Computed values

compound & space group & system & method & formation enthalpy [eV] \\
\hline
CaRhN & P42/mmc & neutral N vacancy, 24-atom cell, from the pure elements & GGA-PBEsol & 3.14 \\
NiCrGe & Cmcm & neutral Ge$_\text{Cr}$ center, 24-atom simulation cell, with respect to the elemental phases & PET-OMat-S (machine-learned potential) & 1.01 \\